DFT results

Formula	Symmetry	Case	lab value	Method	Remark	Result
GaAl2In3Cu6O12	P-31m	+2% biaxial strain in the (0001) plane, other dimensions held	-	GGA-PBE	-	mean distance to the nearest neighbour 1.935 Å; shortest distance from Al to its first shell of neighbours 2.035 Å; longest distance from Al to its first shell of neighbours 2.035 Å
CaSc2S4	Fd-3m	-	-	GGA-PBEsol	doubtful	hole mass (harmonic mean over directions) 0.901 m_e
LiO	P4_2/mmc	on the lattice of AgO	-	MACE-MPA-0 (machine-learned potential)	-	lowest optical phonon at the zone centre (negative if imaginary) 128.4 cm⁻¹
SrAg2ZrSn2	R3m	+0.8% biaxial strain in the (0001) plane	-	GGA-PBEsol	-	density of states within about 0.2 eV of the Fermi level 0.197 states/eV per atom; energy relative to the unstrained cell 1.208 meV/atom; mean in-plane stress, positive in tension 0.974 GPa
ordered PtCoGe0.5Si1.5	Pm	-	-	GGA-PBEsol	-	density 10.28 g/cm³; mean distance to the nearest neighbour 2.329 Å; lattice constant a 5.249 Å; lattice constant b 3.449 Å; lattice constant c 5.934 Å; β of the conventional cell 90.56 °
beta-Si3N4	P6_3/m	+2.4% uniaxial strain along [1-100], other dimensions held	-	GGA-PBEsol	doubtful	energy relative to the unstrained cell 7.436 meV/atom
L21 GaMnNi2	-	-	ordered moment = 2.74 μB (L2_1, for Mn, extrapolated to 0 K by fit, polarised neutron scattering)	WC	-	density of states within about 0.2 eV of the Fermi level 0.696 states/eV per atom; mean Fermi velocity 4.161 10⁵ m/s; spin polarisation near the Fermi level -32.52 %; largest spin moment on one atom 3.334 μB
InYO3	R32	-	-	GGA-PBEsol	-	density 6.143 g/cm³; mean distance to the nearest neighbour 2.177 Å; lattice constant a 5.610 Å; lattice constant c 14.98 Å; mean distance from the In site to its 6 nearest neighbours 2.215 Å